The (010) surface of Ca2CrNbO6 (space group P21/c) (5.5 Å film) was studied in HSE12 (remark: not the ground state), where its largest spin moment on one atom equals 2.418 μB.

rhombohedral Ni2CuAl5 (space group R3m, no. 160) was studied in DFT-PBEsol, where its density of states within about 0.4 eV of the Fermi level equals 0.456 states/eV per atom.

Within DFT-r2SCAN, a Zn_i (q = 0) center in tetragonal Cr4ZnGaS8 (space group I-4m2, no. 119) (28-atom cell) is found to have a density of states within about 0.4 eV of the Fermi level of 0.296 states/eV per atom, a spin polarisation near the Fermi level of 51.84 %, a net spin moment of the cell of 25.16 μB and a largest spin moment on one atom of 3.190 μB.

Within MS0, a Cd_Zn center in monoclinic SrZnOTe (space group P2_1, no. 4) (1 in 8) is found to have a calculated widest gap near the Fermi level of 2.085 eV and a calculated gap between filled and empty levels of 2.085 eV.

orthorhombic Zr5TiZn6 (010) (space group Cmmm, no. 65) (6.9 Å film) was studied in DFT-PBEsol (remark: doubtful), where its density of states within about 0.2 eV of the Fermi level equals 0.990 states/eV per atom.

Within r2SCAN+D3(BJ)-ATM, tetragonal NaAlSe2 (100) (space group I4/mcm, no. 140) (3.8 Å film) is found to have an ionization potential of 6.2 eV.

monoclinic Hf2ZrTaS8 (space group C2/m, no. 12) was studied in r2SCAN+D3(BJ)-ATM, where its energy of formation equals -1.7 eV per atom.

TiNiGe half-Heusler (110) (11.9 Å film) was studied in GW (G₀W₀@r2SCAN), where its calculated band gap equals 0.5 eV.

Within MS-PBEl, a Bi_Si center (4-fold site) in orthorhombic SnSi3CGe3 (space group Amm2, no. 38) (1 in 12) (remark: doubtful: it includes the strain energy of another functional's geometry) is found to have a substitution energy of -0.3 eV.

A K_i (q = 0) center in rhombohedral K2SnTeO6 (space group R3, no. 146) (40-atom cell, from the pure elements) was studied in DFT-r2SCAN, where its defect formation energy equals 0.1 eV.

trigonal Ba3SrTaNbO9 (space group P3m1, no. 156) was studied in DD-RSH-CAM, where its calculated band gap equals 5.7 eV.

triclinic Rb6Ag3Cr3Se2Cl16 (space group P1, no. 1) (close pair) was studied in PET-OMat-S (machine-learned potential), where its interaction energy of the pair (negative for attraction) equals -1.216 eV.

A Hg_Ga center (3-fold site) in tetragonal SrGa6 (space group P4/mmm, no. 123) (1 in 24) was studied in DFT-HSE06, where its substitution energy equals 0.2 eV.

tetragonal HfZr4C4 (space group I4/m, no. 87) was studied in r2SCAN+SOC, where its density of states within about 0.4 eV of the Fermi level equals 0.269 states/eV per atom.

Within r2SCAN+D3(BJ), a 2D sheet of orthorhombic AgCoCl3 (space group Cmc2_1, no. 36) (2 layers) (remark: not the ground state) is found to have a net moment of 0.6 μB per atom.

Within DFT-HSE06, a Sn_P center in monoclinic CsNaCuP (space group P2_1/m, no. 11) (1 in 8) is found to have a calculated gap between filled and empty levels of 0.572 eV, a net spin moment of the cell of 1 μB and a largest spin moment on one atom of 0.157 μB.